formula & symmetry & system & theory & remark & result \\
\hline
PbSnGe2 & #25 & ε_biax = -0.8% in the (100) plane & PBEsol & - & average DOS within approximately ±0.2 eV of the Fermi level 0.183 states/eV per atom; strain energy per atom 0.848 meV per atom; mean in-plane normal stress in the tension-positive convention -0.552 GPa \\
Fe2RuScO6 & #146 & - & rSCAN & - & average DOS within approximately ±0.2 eV of the Fermi level 0.386 states/eV per atom; spin polarization ratio near the Fermi energy -99.50 %; highest spin moment of any atom 3.875 μ_B \\
ZrNbMo2N4 & P2/m & +1.5% biaxial strain in the (001) plane & PBEsol & - & average DOS within approximately ±0.2 eV of the Fermi level 0.341 states/eV per atom; strain energy per atom 9.237 meV per atom; mean in-plane normal stress in the tension-positive convention 9.038 GPa \\
β-TiBr3 & #193 & - & PBE+D3(BJ) & doubtful & average DOS within approximately ±0.2 eV of the Fermi level 0.640 states/eV per atom; spin polarization ratio near the Fermi energy 65.48 % \\
TiZr2HfN4 & #25 & ε_biax = -2% in the (001) plane & SCAN & - & average DOS within approximately ±0.2 eV of the Fermi level 0.248 states/eV per atom \\
TiHfCN & #123 & with the lattice vectors of HfZrCN & PBEsol & - & average DOS within approximately ±0.2 eV of the Fermi level 0.323 states/eV per atom; average band velocity magnitude at EF 6.229 10⁵ m/s; isotropically averaged Drude plasma energy 5.439 eV; Drude plasma frequency for light polarized in the basal plane 5.347 eV; ħω_p,c 5.620 eV; (ρλ)_avg over directions 11.04 10⁻¹⁶ Ω m² \\
BiInBa & #194 & - & WC & doubtful & average DOS within approximately ±0.2 eV of the Fermi level 0.713 states/eV per atom \\
In2GaNAs2 & Imm2 & +2.4% biaxial strain in the (010) plane, other dimensions held & PBE & - & average DOS within approximately ±0.2 eV of the Fermi level 0.106 states/eV per atom; strain energy per atom 10.68 meV per atom; mean in-plane normal stress in the tension-positive convention 3.092 GPa \\